Calculated properties

r2SCAN ΔSCF on r2SCAN+rVV10 geometries predicts that a Ru atom (bonded to 10 C) of intact adsorbed (2,4-dimethylpentadienyl)(ethylcyclopentadienyl)ruthenium on Ru(0001) slab with an ordered (2×2) overlayer of O adatoms in threefold hcp positions (¼ monolayer) (coverage 0.99 per nm²) (remark: its lab check passed, but had no case like this; less sure for a transition metal in a compound) has a BE(Ru 3d5/2) relative to the Fermi edge with single-line experimental calibration of 280.63 eV, a ΔBE(Ru 3d5/2) vs. the substrate peak of 0.64 eV, a Ru 3d5/2 BE shift from the substrate line (initial-state part only) of -0.40 eV and a final-state (screening) contribution to the Ru 3d5/2 binding energy shift from the substrate line of 1.04 eV.